At the DFT-PBEsol level, LiBSiS4 (I-4) shows an electron effective mass of 0.50 m_e.
According to rev-vdW-DF2, Sn4AsF4Cl (Cm, no. 8) ((010) in-plane biaxial strain of +1%) has a V/N of 21.5 Å^3/atom.
At the DFT-PBEsol level, Cd3SSe2 (Immm) shows a heat of formation of -0.50 eV/atom.
According to DFT-PBEsol, a 2D form of WTiSe3Te (biaxial in-plane strain ε = -1.5%) has a density of electronic states g(E) within roughly 0.2 eV on either side of the Fermi level of 0.571 states/eV per atom.
According to MACE-MPA-0 (machine-learned potential), WTaO4 (I-4m2, no. 119) (optimized at 12 GPa from an initial I-4m2 cell) has a V/N of 11.8 Å^3/atom.
According to DFT (r2SCAN), Ru2PtNiSi4 (Pm, no. 6) has a V/N of 13.5 Å^3/atom.
At the DFT-PBEsol level, MgZn3Te4 (I-42m) shows a lattice constant a of 6.166 Å, a c-axis lattice parameter of 12.31 Å, a theoretical density of 5.184 g cm⁻³, an average nearest-neighbor distance ⟨d_NN⟩ of 2.649 Å, a min. Te–1NN distance of 2.629 Å and a longest center-to-vertex distance in the Te coordination polyhedron of 2.768 Å.
According to MACE-MPA-0 (machine-learned potential), Ge3Cd3STe5 (Pmmm) has a softest optical mode frequency at q = 0 (negative if unstable) of -159.5 cm^-1.